When an ordered monolayer of the carboxylic acid C7H5F9O2 (R-COOH → RCOO* + ½ H2, R = 1H,1H,2H,2H-perfluorohexyl) on bare Co(0001) (3.17 molecules per nm², 1 per cell) is calculated with r2SCAN+rVV10 on rev-vdW-DF2 geometries (remark: not checked against measurements; uncertain by about 0.2 μB), the change in the ferromagnetic slab's spin moment on coating is 0.5 μB per molecule.
When an ordered monolayer of the amine C12H27N (R-NH2 → RNH2*, R = dodecyl) on bare (111)-oriented nickel surface (5.5 molecules per nm², 2 per cell) is calculated with optB88-vdW on rev-vdW-DF2 geometries (remark: not checked against measurements; uncertain by about 0.2 μB), the change in the ferromagnetic slab's spin moment on coating is -0.2 μB per molecule.